LuAg6ScSb4S12 (R3, #146) by r2SCAN+rVV10 -> magnetization M 0.00 μB/atom
MnAuS2 (P-6m2, #187) by DFT-r2SCAN (remark: the magnetic order is undecided) -> magnetization M 0.00 μB/atom
ScSiTe (P4/nmm, #129) by DFT-r2SCAN -> magnetization M 0.00 μB/atom
Pt2Te3 (R-3, #148) by DFT-r2SCAN -> magnetization M 0.00 μB/atom